Compound & Symmetry & System & Method & Remark & Result \\
\hline
amorphous Ga-Zn mixed oxide with a molar Ga-to-Zn ratio of 1:2 & - & Zn atom (bonded to 4 O at 1.91 to 2.11 Å) (the lower in coupling of 2 such), non-defective cell, melt-quench realization 5 & HSE06 on r²SCAN geometries & such values missed their lab check; a learned potential made the glass & ⁶⁷Zn quadrupolar coupling constant C_Q -19.3 MHz \\
AlN & - & oxygen-on-nitrogen substitution next to a silicon-on-aluminum substitution, charge -1, spin 1/2, about Cs symmetry, nucleus: O with 3 Al at 1.75 to 1.82 Å, part of the defect, 2.73 Å from the atom with the most spin & DD-PBE0 on HSE06 geometries & - & isotropic ¹⁷O HFCC 6.63 MHz; axial component of the ¹⁷O hyperfine tensor, (A∥ − A_iso)/2 -3.90 MHz; electric quadrupole interaction constant eQV_zz/h of O-17 3.76 MHz; net unpaired spin inside the atomic Voronoi polyhedron 0.021 electrons \\
amorphous In-Zn mixed oxide with a molar In-to-Zn ratio of 2:1 & - & O vacancy with one H 3.1 Å away (charge 0; as H on metal; the missing O was bonded to 3 In and 1 Zn; the metals nearest to the vacant site are In at 1.8 Å, In at 2.2 Å, In at 2.2 Å, In at 3.4 Å and In at 3.5 Å) & HSE06 on r²SCAN geometries & not checked against measurements; a learned potential made the glass; the structure isn't a minimum in HSE06; this form is never the stable one in HSE06 & standard deviation of the complete electron paramagnetic resonance line shape from hyperfine coupling to indium, gallium and hydrogen nuclei 175.7 mT; standard deviation of the full EPR spectrum due to In, Ga and H hyperfine splittings excluding the largest-contributing nucleus 108.2 mT; spin-density participation ratio normalised to a cell of about 170 atoms 0.065 \\
monoclinic HfO2 & P21/c & Sn on Hf's site next to Ta on Hf's site, net spin 0 μB at charge +1 and 1 μB at charge 0, in a metastable form at charge 0 & HISS & one charge is never the lowest (negative U); such values missed their lab check & photon energy of vertical emission on electron capture at charge +1, if radiative 0.45 eV; vertical excitation energy from the defect level to the CBM, initial charge state 0 2.43 eV \\
NiCl2* → NiCl* + Cl* on Ni-precovered Ni/Si-terminated NiSi(111) (7.8 Ni/nm²) & - & slab cell with a surface area of 1.16 nm² & RPBE//rev-vdW-DF2 & it may split as it lands; the barrier may be too high, as the path starts above the reactants' lowest state; the saddle has no imaginary mode on a rigid slab & activation energy from the adsorbed reactant 0.25 eV \\
the reaction Ir(CH2CHCH2)(CO)3* + O* → Ir(CH2CHCH)(CO)3* + OH* on Ir(100) & - & - & RPBE//rev-vdW-DF2 & this method puts whole depositions too far uphill & reaction energy with each species adsorbed separately -0.45 eV \\
α-AlF3(01-12) at its sixfold site & - & reaction AlH2* + F* + SiH4(g) → AlH3* + SiH3F(g) at a top Al atom (originally bonded to 6 F), 1.92 nm² cell & RPBE//r²SCAN+rVV10 & not checked against measurements & ΔE_rxn for the ligand-uptake step 0.85 eV \\
hexagonal SiC & P63mc & Sc_Si at the Si core of the basal-plane 90° Shockley partial dislocation, 4H polytype, Burgers vector 1/3⟨1-100⟩, line along ⟨11-20⟩, glide plane (0001), core structure: glide set, with the single-period reconstruction, one defect per 12.3 Å of line & dielectric-dependent r²SCAN hybrid on r²SCAN geometries & the same calculation in r2SCAN missed its lab check in Si; the clean core has a lower form, which was corrected for & binding energy to the dislocation (positive = attractive) for a mid-gap Fermi level, charge state 0 at the core and -1 in the bulk 1.35 eV \\
cubic NiAl & Pm-3m & randomly distributed Sb_Al substitutional defects, 6% of Al sites, equivalent to 2.8 per 100 total lattice sites & GGA-PBEsol & - & density of states at the Fermi level 0.39 states/(eV atom) \\
acid dissociation [Ru(C3H3O4)(H2O)4]⁺ ⇌ [Ru(C3H2O4)(H2O)4] + H⁺ in water & - & ligand, in any protonation state: malonate & PBE0-D3(BJ)/SMD//B3LYP-D4 with no outer waters and a literature proton hydration energy & the same calculation in ωB97M-V/SMD missed its lab check; the method's mean absolute error on like measurements is 4.1 log units & −log₁₀ K_a (T = 25 °C) 2.4 \\
monoclinic ZrO2 & P21/c & titanium-on-zirconium substitution next to a vacancy on the oxygen sublattice, charge 0, spin 1, on the O site with 3 Zr at a mean 2.09 Å, about C1 symmetry, nucleus: O with 4 Zr at 2.13 to 2.36 Å, 4.38 Å from the atom with the most spin & r²SCAN on HSE06 geometries & in a test radical the isotropic part was over 25% off the all-electron value & isotropic ¹⁷O HFCC -3.71 MHz; axial component of the ¹⁷O hyperfine tensor, (A∥ − A_iso)/2 -1.72 MHz \\
Pd2Si & P-62m & Pt on Pd's site, the lowest of the inequivalent sites, rich limits set by the pure elements or spontaneous vacancies, ignoring other compounds & r²SCAN & not checked against measurements & heat of solution of bulk platinum at the Pd-rich limit -0.17 eV; heat of solution of bulk platinum at the Si-rich limit -1.21 eV \\